The etch step (*O)3Si(OH) + HF(g) + NH3(g) → (*O)3SiF + H2O(g) + NH3(g) (HF replacing OH, with NH3 as the proton's relay) on amorphous SiO2 with 1.4 free OH per nm² (at the Si that starts bonded to O at 1.62, O at 1.63, O at 1.65 and O at 1.66 Å, whose 1.62 Å bond breaks, 1.45 nm² cell) was studied in r²SCAN+rVV10 (remark: this method missed its lab check on barriers; a lower path may exist; one patch of a glass that a learned potential made; one site of one small amorphous model; the surface is metastable, as it has a lower form), where its activation barrier (from the adsorbed state) equals 0.65 eV, its transition-state energy (relative to the separated reactants) equals -0.86 eV, its reverse barrier (from an intermediate) equals 0.51 eV and its overall barrier (largest rise from any state to a later one, desorption included) equals 1.12 eV.

Within RPBE//r²SCAN+rVV10, the reaction N-H* + HfCl4 → N-HfCl3* + HCl (first ligand exchange) on β-Si₃N₄(101̄0), surface coverage 4.5 NH₂ nm⁻² and 4.5 NH nm⁻² (1.32 nm² slab cell) (remark: r2SCAN+rVV10 missed its lab check on barriers) is found to have an activation barrier (largest rise from a minimum to a saddle) of 0.62 eV, a transition-state energy (relative to the separated reactants) of -0.18 eV and a reverse barrier (largest rise from a minimum to a saddle) of 0.29 eV.